non-crystalline In–Ga–Zn oxide with [In]:[Ga]:[Zn] = 3:1:1, In atom (neighbours O at 2.04, 2.19, 2.20 and 2.26 Å; nearest metal Ga at 3.02 Å; 2.04 Å from the defect) at an O vacancy (charge +1; the missing O was bonded to 2 In and 1 Ga; nearest metals Ga at 1.8 Å, In at 2.0 Å, In at 2.9 Å, In at 3.3 Å and Zn at 3.3 Å) by HSE06 on r2SCAN geometries (remark: a learned potential made the glass; this form is never the stable one in HSE06) → s-like net spin within the atom's PAW radius 0.077 electrons, atomic p spin population (PAW sphere) 0.045 electrons, atomic d spin population ρd within the PAW radius 0.012 electrons
amorphous InGaZnO4 (cooled at 3 K/ps), In atom (neighbours O at 2.05, 2.13, 2.14, 2.20, 2.24 and 2.64 Å; nearest metal Ga at 2.82 Å; 4.5 Å from the defect) at an O vacancy (charge +1; the missing O was bonded to 1 Ga and 2 Zn; nearest metals Ga at 1.5 Å, Zn at 2.0 Å, Zn at 2.0 Å, Ga at 2.9 Å and Ga at 3.0 Å) by HSE06 on r2SCAN geometries (remark: a learned potential made the glass; this form is never the stable one in HSE06) → s-like net spin within the atom's PAW radius 0.002 electrons, atomic p spin population (PAW sphere) 0.001 electrons, atomic d spin population ρd within the PAW radius 0.001 electrons
non-crystalline In–Ga–Zn oxide with [In]:[Ga]:[Zn] = 1:4:1, O atom (neighbours Ga at 1.82 Å (which has 4 O), Ga at 1.85 Å (4 O), Zn at 2.05 Å (5 O); 2.32 Å from the defect) at interstitial H (charge 0; as H on metal; nearest metals Zn at 1.7 Å, Ga at 2.1 Å, Ga at 2.6 Å, Ga at 2.7 Å and Ga at 3.1 Å) by LAK on r2SCAN geometries (remark: a learned potential made the glass; this form is never the stable one in HSE06) → s-like net spin within the atom's PAW radius 0.005 electrons, atomic p spin population (PAW sphere) 0.086 electrons
amorphous In-Zn mixed oxide with a molar In-to-Zn ratio of 2:1, H atom (neighbours In at 1.81 Å (which has 4 O), In at 2.02 Å (3 O); nearest O at 2.45 and 2.69 Å) at an O vacancy holding one H (charge 0; as H on metal; the missing O was bonded to 3 In; nearest metals In at 1.7 Å, Zn at 2.4 Å, In at 2.5 Å, Zn at 2.5 Å and Zn at 3.2 Å) by HSE06 on r2SCAN geometries (remark: a learned potential made the glass; the structure isn't a minimum in HSE06; it may ionize in a larger cell; this form is never the stable one in HSE06) → s-like net spin within the atom's PAW radius 0.046 electrons
non-crystalline In–Ga–Zn oxide with [In]:[Ga]:[Zn] = 5:1:6, Zn atom (neighbours O at 1.96, 1.99, 2.08 and 2.17 Å; H at 1.68 Å; nearest metal In at 2.96 Å; 1.68 Å from the defect) at interstitial H (charge 0; as H on metal; nearest metals Zn at 1.7 Å, Zn at 2.0 Å, Zn at 2.5 Å, In at 2.6 Å and Zn at 3.0 Å) by r2SCAN (remark: a learned potential made the glass; the structure isn't a minimum in HSE06; this form is never the stable one in HSE06) → s-like net spin within the atom's PAW radius -0.008 electrons, atomic p spin population (PAW sphere) -0.002 electrons, atomic d spin population ρd within the PAW radius 0.078 electrons
amorphous In-Ga oxide (In:Ga = 1:2), In atom (neighbours O at 2.08, 2.10, 2.11, 2.14 and 2.25 Å; nearest metal Ga at 2.98 Å; 4.78 Å from the defect) at an O vacancy holding two H (charge +1; as H2; the missing O was bonded to 4 Ga; nearest metals Ga at 1.9 Å, Ga at 2.2 Å, Ga at 2.3 Å, Ga at 2.3 Å and Ga at 3.3 Å) by HSE06 on r2SCAN geometries (remark: a learned potential made the glass; this form is never the stable one in HSE06) → s-like net spin within the atom's PAW radius 0.003 electrons, atomic p spin population (PAW sphere) 0.002 electrons, atomic d spin population ρd within the PAW radius 0.001 electrons
non-crystalline In–Ga–Zn oxide with [In]:[Ga]:[Zn] = 1:3:2, In atom (neighbours O at 2.13, 2.16, 2.17 and 2.37 Å; nearest metal Ga at 3.19 Å; 2.07 Å from the defect) with the most spin in its sphere at an O vacancy (charge +1; the missing O was bonded to 1 In and 2 Ga; nearest metals In at 2.1 Å, Ga at 2.1 Å, Ga at 2.8 Å, Ga at 3.2 Å and Ga at 3.3 Å) by HSE06 on r2SCAN geometries (remark: a learned potential made the glass; it may ionize in a larger cell; this form is never the stable one in HSE06) → s-like net spin within the atom's PAW radius 0.184 electrons, atomic p spin population (PAW sphere) 0.046 electrons, atomic d spin population ρd within the PAW radius 0.004 electrons
non-crystalline In–Ga–Zn oxide with [In]:[Ga]:[Zn] = 2:1:3, Zn atom (neighbours O at 1.96, 1.99, 2.01 and 2.04 Å; nearest metal Zn at 2.80 Å; 2.01 Å from the defect) at an O vacancy (charge +1; the missing O was bonded to 2 In and 2 Zn; nearest metals Zn at 2.0 Å, In at 2.0 Å, In at 2.4 Å, Zn at 2.8 Å and In at 3.4 Å) by r2SCAN (remark: a learned potential made the glass; it may ionize in a larger cell; this form is never the stable one in HSE06) → s-like net spin within the atom's PAW radius 0.004 electrons, atomic p spin population (PAW sphere) 0.003 electrons, atomic d spin population ρd within the PAW radius 0.006 electrons
amorphous In-Zn mixed oxide with a molar In-to-Zn ratio of 1:3, In atom (neighbours O at 2.14, 2.17, 2.17, 2.21 and 2.26 Å; nearest metal Zn at 3.14 Å; 2.0 Å from the defect) with the most spin in its sphere at an O vacancy (charge +1; the missing O was bonded to 2 In and 2 Zn; nearest metals In at 2.0 Å, Zn at 2.4 Å, In at 2.5 Å, Zn at 2.7 Å and Zn at 2.8 Å) by HSE06 on r2SCAN geometries (remark: a learned potential made the glass; it may ionize in a larger cell; this form is never the stable one in HSE06) → s-like net spin within the atom's PAW radius 0.077 electrons, atomic p spin population (PAW sphere) 0.049 electrons, atomic d spin population ρd within the PAW radius 0.010 electrons
amorphous Ga-Zn mixed oxide with a molar Ga-to-Zn ratio of 1:1, Ga atom (neighbours O at 1.88, 1.89, 1.95, 1.99 and 2.00 Å; nearest metal Ga at 3.11 Å; 5.58 Å from the defect) at an O vacancy holding one H (charge 0; as H on metal; the missing O was bonded to 2 Ga and 1 Zn; nearest metals Zn at 1.9 Å, Ga at 1.9 Å, Ga at 2.3 Å, Zn at 3.3 Å and Ga at 3.3 Å) by r2SCAN (remark: a learned potential made the glass; this form is never the stable one in HSE06) → s-like net spin within the atom's PAW radius -0.001 electrons, atomic p spin population (PAW sphere) -0.002 electrons, atomic d spin population ρd within the PAW radius 0.000 electrons
amorphous Ga-Zn oxide (Ga:Zn = 5:1), Ga atom (neighbours O at 1.86, 1.88, 1.89 and 1.90 Å; nearest metal Ga at 2.95 Å; 4.06 Å from the defect) at an O vacancy (charge +1; the missing O was bonded to 3 Ga; nearest metals Ga at 1.9 Å, Ga at 2.1 Å, Ga at 2.2 Å, Zn at 2.9 Å and Ga at 3.0 Å) by r2SCAN (remark: a learned potential made the glass; it may ionize in a larger cell; this form is never the stable one in HSE06) → s-like net spin within the atom's PAW radius 0.007 electrons, atomic p spin population (PAW sphere) 0.004 electrons, atomic d spin population ρd within the PAW radius 0.001 electrons
amorphous Ga2O3, Ga atom (neighbours O at 1.87, 1.90, 1.99 and 2.01 Å; nearest metal Ga at 2.75 Å; 2.1 Å from the defect) with the most spin in its sphere at interstitial H (charge 0; as a hydroxyl; nearest metals Ga at 2.1 Å, Ga at 2.5 Å, Ga at 2.6 Å, Ga at 3.0 Å and Ga at 3.0 Å) by HSE06 on r2SCAN geometries (remark: a learned potential made the glass; it may ionize in a larger cell; this form is never the stable one in HSE06) → s-like net spin within the atom's PAW radius 0.137 electrons, atomic p spin population (PAW sphere) 0.105 electrons, atomic d spin population ρd within the PAW radius 0.014 electrons
amorphous Ga-Zn mixed oxide with a molar Ga-to-Zn ratio of 2:1, Ga atom (neighbours O at 1.83, 1.84, 1.86 and 1.88 Å; nearest metal Zn at 3.03 Å; 4.47 Å from the defect) at an O vacancy (charge +1; the missing O was bonded to 2 Ga and 1 Zn; nearest metals Ga at 1.6 Å, Zn at 2.0 Å, Ga at 2.5 Å, Zn at 2.9 Å and Ga at 3.1 Å) by LAK on r2SCAN geometries (remark: a learned potential made the glass; this form is never the stable one in HSE06) → s-like net spin within the atom's PAW radius 0.004 electrons, atomic p spin population (PAW sphere) 0.004 electrons, atomic d spin population ρd within the PAW radius 0.001 electrons
non-crystalline In–Ga–Zn oxide with [In]:[Ga]:[Zn] = 1:1:4, In atom (neighbours O at 2.07, 2.12, 2.13, 2.16 and 2.29 Å; nearest metal Zn at 3.11 Å; 5.38 Å from the defect) at an O vacancy holding one H (charge 0; as H on metal; the missing O was bonded to 2 Ga and 2 Zn; nearest metals Zn at 1.4 Å, Ga at 1.9 Å, Ga at 2.3 Å, Zn at 2.6 Å and Zn at 3.0 Å) by HSE06 on r2SCAN geometries (remark: a learned potential made the glass; this form is never the stable one in HSE06) → s-like net spin within the atom's PAW radius -0.001 electrons, atomic p spin population (PAW sphere) -0.002 electrons, atomic d spin population ρd within the PAW radius 0.000 electrons
amorphous In-Zn mixed oxide with a molar In-to-Zn ratio of 1:2, In atom (neighbours O at 2.08, 2.10, 2.11 and 2.17 Å; H at 1.95 Å; nearest metal Zn at 2.98 Å; 1.95 Å from the defect) at an O vacancy holding two H (charge +1; as two H on metals; the missing O was bonded to 2 In and 2 Zn; nearest metals Zn at 1.9 Å, In at 2.1 Å, In at 2.3 Å, Zn at 3.0 Å and Zn at 3.4 Å) by LAK on r2SCAN geometries (remark: a learned potential made the glass; this form is never the stable one in HSE06) → s-like net spin within the atom's PAW radius -0.002 electrons, atomic p spin population (PAW sphere) 0.000 electrons, atomic d spin population ρd within the PAW radius 0.001 electrons
amorphous In-Ga mixed oxide with a molar In-to-Ga ratio of 1:1, In atom (neighbours O at 2.07, 2.10, 2.10, 2.29, 2.32 and 2.55 Å; nearest metal Ga at 3.18 Å; 4.02 Å from the defect) at an O vacancy (charge +1; the missing O was bonded to 3 Ga; nearest metals Ga at 1.8 Å, Ga at 2.0 Å, Ga at 2.5 Å, In at 3.4 Å and Ga at 3.9 Å) by r2SCAN (remark: a learned potential made the glass; it may ionize in a larger cell; this form is never the stable one in HSE06) → s-like net spin within the atom's PAW radius 0.006 electrons, atomic p spin population (PAW sphere) 0.004 electrons, atomic d spin population ρd within the PAW radius 0.001 electrons